Calculated properties

Tl2PdF8 (C2/m) by r²SCAN => mean Bader basin volume (Tl) 14.7 Å³, mean Bader basin volume (Pd) 14.5 Å³, mean Bader basin volume (F) 14.1 Å³
UNpMnFe (F-43m) by r²SCAN => mean Bader basin volume (U) 19.6 Å³, mean Bader basin volume (Np) 19.1 Å³, mean Bader basin volume (Mn) 13.0 Å³, mean Bader basin volume (Fe) 13.5 Å³
Sr3Au2In4 (C2/m) by r²SCAN => mean Bader basin volume (Sr) 20.1 Å³, mean Bader basin volume (Au) 34.2 Å³, mean Bader basin volume (In) 30.9 Å³
Sn6SbTe3S2 (C2/m) by r2SCAN+rVV10 => mean Bader basin volume (Sn) 24.4 Å³, mean Bader basin volume (Sb) 32.5 Å³, mean Bader basin volume (Te) 35.9 Å³, mean Bader basin volume (S) 27.1 Å³
Y4MgFe (C2/m) by r²SCAN => mean Bader basin volume (Y) 25.5 Å³, mean Bader basin volume (Mg) 37.2 Å³, mean Bader basin volume (Fe) 29.4 Å³
Zr2Ru5SiB2 (P4/mbm) by r²SCAN => mean Bader basin volume (Zr) 12.0 Å³, mean Bader basin volume (Ru) 15.8 Å³, mean Bader basin volume (Si) 11.9 Å³, mean Bader basin volume (B) 7.7 Å³
K2TlCrBr6 (P21/c) by r2SCAN+U+rVV10 => mean Bader basin volume (K) 22.0 Å³, mean Bader basin volume (Tl) 31.0 Å³, mean Bader basin volume (Cr) 10.3 Å³, mean Bader basin volume (Br) 38.5 Å³
C16H12ClFN2 (P-1) by r2SCAN+rVV10 => mean Bader basin volume (C) 10.1 Å³, mean Bader basin volume (H) 6.1 Å³, mean Bader basin volume (N) 14.0 Å³, mean Bader basin volume (Cl) 30.1 Å³, mean Bader basin volume (F) 15.7 Å³
YScIr (P-62m) by r²SCAN => mean Bader basin volume (Y) 16.3 Å³, mean Bader basin volume (Sc) 12.1 Å³, mean Bader basin volume (Ir) 36.8 Å³
TaCoCuGa (F-43m) by r²SCAN => mean Bader basin volume (Ta) 13.9 Å³, mean Bader basin volume (Co) 13.6 Å³, mean Bader basin volume (Cu) 12.2 Å³, mean Bader basin volume (Ga) 13.2 Å³
La6IrSe5 (C2/m) by r2SCAN+rVV10 => mean Bader basin volume (La) 23.0 Å³, mean Bader basin volume (Ir) 35.7 Å³, mean Bader basin volume (Se) 33.1 Å³
HfTaFeCo (F-43m) by r²SCAN => mean Bader basin volume (Hf) 13.1 Å³, mean Bader basin volume (Ta) 15.9 Å³, mean Bader basin volume (Fe) 15.7 Å³, mean Bader basin volume (Co) 15.4 Å³
Rb3H2(BH4) (Cmc21) by r²SCAN => mean Bader basin volume (Rb) 31.0 Å³, mean Bader basin volume (B) 3.9 Å³, mean Bader basin volume (H) 15.7 Å³
La2GaSi2 (C2/m) by r²SCAN => mean Bader basin volume (La) 23.8 Å³, mean Bader basin volume (Ga) 21.1 Å³, mean Bader basin volume (Si) 26.4 Å³
Ag3Au4Ga2 (C2/m) by r²SCAN => mean Bader basin volume (Ag) 16.1 Å³, mean Bader basin volume (Au) 20.1 Å³, mean Bader basin volume (Ga) 12.9 Å³
RbCeRhS3 (P21/m) by r2SCAN+rVV10 => mean Bader basin volume (Rb) 27.0 Å³, mean Bader basin volume (Ce) 18.8 Å³, mean Bader basin volume (Rh) 18.0 Å³, mean Bader basin volume (S) 29.7 Å³
ScHf2Cu4Si4 (Immm) by r²SCAN => mean Bader basin volume (Sc) 11.2 Å³, mean Bader basin volume (Hf) 13.6 Å³, mean Bader basin volume (Cu) 13.2 Å³, mean Bader basin volume (Si) 17.5 Å³
Zr4NiGe (I422) by r²SCAN => mean Bader basin volume (Zr) 18.6 Å³, mean Bader basin volume (Ni) 18.9 Å³, mean Bader basin volume (Ge) 22.2 Å³
Sc6NbO12 (R-3) by r²SCAN => mean Bader basin volume (Sc) 8.4 Å³, mean Bader basin volume (Nb) 8.8 Å³, mean Bader basin volume (O) 13.1 Å³
AgCoPtO4 (Imma) by r2SCAN+U => mean Bader basin volume (Ag) 18.0 Å³, mean Bader basin volume (Co) 7.5 Å³, mean Bader basin volume (Pt) 13.5 Å³, mean Bader basin volume (O) 10.2 Å³
Mg3BiSb (P-1) by r2SCAN+rVV10 => mean Bader basin volume (Mg) 8.1 Å³, mean Bader basin volume (Bi) 63.6 Å³, mean Bader basin volume (Sb) 63.0 Å³
Rb2AmP4O12 (I-4) by r²SCAN => mean Bader basin volume (Rb) 24.9 Å³, mean Bader basin volume (Am) 21.0 Å³, mean Bader basin volume (P) 3.0 Å³, mean Bader basin volume (O) 16.5 Å³
Ag2Zn8Ga (C2/m) by r²SCAN => mean Bader basin volume (Ag) 17.8 Å³, mean Bader basin volume (Zn) 14.2 Å³, mean Bader basin volume (Ga) 16.7 Å³
K2Tl2PtO6 (C2/m) by r²SCAN => mean Bader basin volume (K) 19.3 Å³, mean Bader basin volume (Tl) 17.2 Å³, mean Bader basin volume (Pt) 12.6 Å³, mean Bader basin volume (O) 14.4 Å³
CaYGa2 (Fm-3m) by r²SCAN => mean Bader basin volume (Ca) 14.0 Å³, mean Bader basin volume (Y) 18.0 Å³, mean Bader basin volume (Ga) 30.6 Å³
K3Ba2NpSe6 (C2/m) by r2SCAN+rVV10 => mean Bader basin volume (K) 22.7 Å³, mean Bader basin volume (Ba) 28.2 Å³, mean Bader basin volume (Np) 19.9 Å³, mean Bader basin volume (Se) 42.4 Å³
Fr2NaBiI6 (Fm-3m) by r2SCAN+rVV10 => mean Bader basin volume (Fr) 49.2 Å³, mean Bader basin volume (Na) 9.4 Å³, mean Bader basin volume (Bi) 23.4 Å³, mean Bader basin volume (I) 54.0 Å³
RbK2VO4 (I-42m) by r²SCAN => mean Bader basin volume (Rb) 27.6 Å³, mean Bader basin volume (K) 20.3 Å³, mean Bader basin volume (V) 7.7 Å³, mean Bader basin volume (O) 19.3 Å³
AgCrZrS4 (Cm) by r²SCAN => mean Bader basin volume (Ag) 18.7 Å³, mean Bader basin volume (Cr) 9.9 Å³, mean Bader basin volume (Zr) 12.1 Å³, mean Bader basin volume (S) 25.4 Å³
La6Pt4Bi (Cmcm) by r²SCAN => mean Bader basin volume (La) 24.9 Å³, mean Bader basin volume (Pt) 34.0 Å³, mean Bader basin volume (Bi) 48.3 Å³
Cr3NiIr4 (I4/mmm) by r²SCAN => mean Bader basin volume (Cr) 9.3 Å³, mean Bader basin volume (Ni) 10.2 Å³, mean Bader basin volume (Ir) 17.0 Å³
NbPtGe (P-62m) by r²SCAN => mean Bader basin volume (Nb) 14.4 Å³, mean Bader basin volume (Pt) 19.5 Å³, mean Bader basin volume (Ge) 14.4 Å³